First-principles data

Calculations on TcNa2Cl2F4 (C2/m) with r2SCAN yield a technetium 4d occupation number per atom of 4.7, a mean energy of the filled technetium 4d states measured from the valence band edge of -3.37 eV, a chlorine 3p occupation number per atom of 5.5, a mean energy of the filled chlorine 3p states measured from the valence band edge of -2.33 eV, a fluorine 2p occupation number per atom of 5.6 and a mean energy of the filled fluorine 2p states measured from the valence band edge of -4.31 eV.
With r2SCAN+rVV10, we obtain for C12H8Br2HgN4 (P-1) a mercury 5d occupation number per atom of 9.9, a mean energy of the filled mercury 5d states measured from the valence band edge of -5.07 eV, a carbon 2p occupation number per atom of 2.7, a mean energy of the filled carbon 2p states measured from the valence band edge of -4.89 eV, a nitrogen 2p occupation number per atom of 3.6 and a mean energy of the filled nitrogen 2p states measured from the valence band edge of -3.25 eV.
Calculations on C6H17Ag2N3O5S2 (P21) with r2SCAN+rVV10 yield a nitrogen 2p occupation number per atom of 4.1, a mean energy of the filled nitrogen 2p states measured from the valence band edge of -7.74 eV, a hydrogen 1s occupation number per atom of 0.5, a mean energy of the filled hydrogen 1s states measured from the valence band edge of -7.65 eV, a sulfur 3p occupation number per atom of 4.5 and a mean energy of the filled sulfur 3p states measured from the valence band edge of -2.91 eV.
With r2SCAN, we obtain for Co5ZrY4 (P4/mmm) an yttrium 4d occupation number per atom of 2.3, a centroid of the occupied Y 4d PDOS (E_F = 0) of -1.75 eV, a zirconium 4d occupation number per atom of 3.2, a centroid of the occupied Zr 4d PDOS (E_F = 0) of -2.10 eV, a cobalt 3d occupation number per atom of 7.8 and a centroid of the occupied Co 3d PDOS (E_F = 0) of -1.75 eV.
Calculations on C8H20Cl2N2O3Pt (P-1) with r2SCAN+rVV10 yield a nitrogen 2p occupation number per atom of 3.7, a mean energy of the filled nitrogen 2p states measured from the valence band edge of -5.69 eV, a hydrogen 1s occupation number per atom of 0.6, a mean energy of the filled hydrogen 1s states measured from the valence band edge of -4.90 eV, a platinum 5d occupation number per atom of 7.9 and a mean energy of the filled platinum 5d states measured from the valence band edge of -3.13 eV.
Calculations on SnGa4Mg2 (P-1) with r2SCAN yield a tin 5p occupation number per atom of 2.7 and a centroid of the occupied Sn 5p PDOS (E_F = 0) of -2.87 eV.
With r2SCAN, we obtain for VFe2S4 (Cm) an iron 3d occupation number per atom of 6.2, a mean energy of the filled iron 3d states measured from the valence band edge of -4.03 eV, a vanadium 3d occupation number per atom of 3.7, a mean energy of the filled vanadium 3d states measured from the valence band edge of -2.12 eV, a sulfur 3p occupation number per atom of 4.8 and a mean energy of the filled sulfur 3p states measured from the valence band edge of -3.70 eV.
With r2SCAN, we obtain for Rh2CaP2 (P3221) a rhodium 4d occupation number per atom of 8.3, a mean energy of the filled rhodium 4d states measured from the valence band edge of -3.42 eV, a phosphorus 3p occupation number per atom of 3.7 and a mean energy of the filled phosphorus 3p states measured from the valence band edge of -4.35 eV.